Simulation summary

crystal, system, functional, remark, result
4H-SiC(0001):OH (1 OH per top Si), "band of the rock of CH3 bonded to Si (mixed with the antisymmetric Si-C stretch of CH3 bonded to Si; the 2nd highest in wavenumber of 3 such; 2 modes per cell) at the reacting site after the step O-H* + SiMe3(NMe2) → O-SiMe3* + HNMe2, A_cell = 1.0 nm²", r2SCAN+rVV10, not checked against measurements; an idealized termination; the product may have lower forms, "integrated IR absorption intensity per cell, polarised along the surface normal 1.6 km/mol"
pristine Mo(110) slab, "band of the C-H stretch of CH bonded to two C and O (one mode per cell) at the reacting site after the step AlMe2(OiPr) → AlMe(OiPr)* + Me*, A_cell = 1.1 nm²", r2SCAN+rVV10, not checked against measurements; the product may have lower forms, "integrated IR absorption intensity per cell, polarised along the surface normal 21 km/mol"
β-phase Si3N4 (0001) surface with areal densities of 6.0 NH2/nm² and 6.0 NH/nm², "band of the symmetric N-H stretch of weakly hydrogen-bonded NH2 bonded to Hf and Si (one mode per cell) at the reacting site before the step N-Hf(NH2)(NMe2)2* + NH3 → N-Hf(NH2)2(NMe2)* + HNMe2 (earlier: Hf(NMe2)4 binds at N-H and loses NMe2 as HNMe2, then NH3 replaces the grafted group's NMe2 with NH2, releasing HNMe2), A_cell = 1.5 nm²", rev-vdW-DF2, not checked against measurements, "integrated IR absorption intensity per cell, polarised along the surface normal 0.1 km/mol"
"hydroxylated monoclinic HfO2(-111), with 2.3 terminal OH and 2.3 bridging OH per nm²", "band of the bend of OH bonded to two Hf (the 2nd highest in wavenumber of 6 such; one mode per cell) at the reacting site after the step O-H* + TaCl5 → O-TaCl4* + HCl, 1.3 nm² cell", r2SCAN+rVV10, not checked against measurements; the product may have lower forms, "integrated IR absorption intensity per cell, polarised along the surface normal 3.2 km/mol"
otherwise Cl-passivated Si(001)-(2×1) surface, "band of the Se-H stretch of weakly hydrogen-bonded SeH bonded to Si (one mode per cell) at the reacting site after the step H2Se(g) → SeH* + H* (at the two atoms of one dimer (bare Si and bare Si)), A_cell = 2.4 nm²", PBEsol, "not checked against measurements; the product may have lower forms; rough, from few k-points", per-cell infrared absorption intensity summed over x and y in the surface plane 110 km/mol
amorphous InGaZnO4 with a surface OH density of 6.9 nm⁻², "band of the C-C stretch of CH3 bonded to C (mixed with the O-C stretch of CH2 bonded to C and O; the higher in wavenumber of 2 such; one mode per cell) at the reacting site after the step O-H* + Si(OEt)4 → O-Si(OEt)3* + EtOH, A_cell = 1.2 nm²", PBEsol, "not checked against measurements; one small patch, and a learned potential made the glass; the product may have lower forms", "integrated IR absorption intensity per cell, polarised along the surface normal 4.7 km/mol"
hydroxylated (101) face of α-cristobalite SiO2 with 4.9 OH nm⁻² present as single silanols, "band of the bend of OH bonded to Si (the higher in wavenumber of 2 such; one mode per cell) at the reacting site after the step Hf-O-H* + InMe3 → Hf-O-InMe2* + CH4 (earlier: HfCl4 binds at O-H and loses Cl as HCl, then H2O replaces the grafted group's Cl with OH, releasing HCl (three times)), A_cell = 1.6 nm²", PBEsol, not checked against measurements; noisy force constants; the product may have lower forms, "integrated IR absorption intensity per cell, polarised along the surface normal 97 km/mol"
clean p(2×2)-reconstructed Ge(100) surface with asymmetric dimers, "band of the Mo-Cl stretch of Cl bonded to Mo (one mode per cell) at the reacting site after the step MoO2Cl2 → MoO2Cl* + Cl*, A_cell = 1.3 nm²", PBEsol, "not checked against measurements; the product may have lower forms; rough, from few k-points", per-cell infrared absorption intensity summed over x and y in the surface plane 74 km/mol
diamond(111) with each topmost C atom bonded to one H atom, "band of the C-H stretch of CH bonded to three C (the lower in wavenumber of 2 such; one mode per cell) at the reacting site after the step C-H* + Hf(NMe2)4 → C-Hf(NMe2)3* + HNMe2, A_cell = 0.9 nm²", r2SCAN+rVV10, not checked against measurements; the product may have lower forms, "integrated IR absorption intensity per cell, polarised along the surface normal 23 km/mol"
bare monoclinic WO3(001), "band of the W-O stretch of O bonded to Hf and W (one mode per cell) at the reacting site after the step HfCl4 → HfCl3* + Cl*, 1.1 nm² cell", PBEsol, "not checked against measurements; the product may have lower forms; rough, from few k-points", per-cell infrared absorption intensity summed over x and y in the surface plane 350 km/mol
pristine Ru(0001) slab, "band of the bend of CH bonded to two C and Ru (mixed with the C-C stretch of CH bonded to two C and Ru; the 2nd highest in wavenumber of 7 such; 2 modes per cell) at the reacting site after the step C5H5* → C5H4* + H* (earlier: Cp is adsorbed alone), A_cell = 1.0 nm²", PBEsol, not checked against measurements; the product may have lower forms, "integrated IR absorption intensity per cell, polarised along the surface normal 0.2 km/mol"
InAs(110) (bare), "band of the In-N stretch of N bonded to two C and In (mixed with the skeletal bend at N bonded to two C and In; one mode per cell) at the reacting site after the step SiMe3(NMe2) → SiMe3* + NMe2*, A_cell = 1.6 nm²", PBEsol, "not checked against measurements; the product may have lower forms; rough, from few k-points", per-cell infrared absorption intensity summed over x and y in the surface plane 17 km/mol